Task: estimate the transition-state theory on r²SCAN+rVV10 result for the reaction HfCp2Me2 → HfC6H8* + C5H5* + CH3* (in which further bonds part too; HfCp2Me2 = bis(cyclopentadienyl)dimethylhafnium) on clean (110) facet of Mo (1.12 nm² cell, gas at 10 Pa) (remark: this method missed its lab check on sticking probabilities; a higher saddle may lie on the way; other bonds change too; the adsorbed molecule has a nearly broken bond; the saddle covers only part of the step; with estimated vibrations).
Answer: Arrhenius E_a of the reaction from the adsorbed state at 250 °C 0.06 eV, log10 of the forward prefactor in s⁻¹ at 250 °C, with the adsorbed state as the initial state 12.7 and log10 of the rate constant from the adsorbed state in s⁻¹ at 250 °C 12.2

Q: What does r²SCAN+rVV10 give for the reaction Ru(acac)3 → Ru(acac)2* + acac* (Ru(acac)3 = tris(acetylacetonato)ruthenium) at a full inhibitor layer of acetic acid (bound by AcOH → C2H3O2* + ½ H2; 7.6 per nm²) on clean (0001) facet of Ru (1.57 nm² cell) (remark: not checked against measurements; a surface atom is drawn up, over an unknown barrier; from a constrained structure, not a true saddle)?
A: The E_TS − E(separated reactants) is 5.37 eV, the surface reaction barrier starting from the adsorbed state is 5.99 eV and the ΔE_TS, inhibited minus uninhibited surface, each at its best site is 9.37 eV.